Simulation summary

rhombohedral BN2Sc in No. 160 | LDA | E_form: -1.26 eV per atom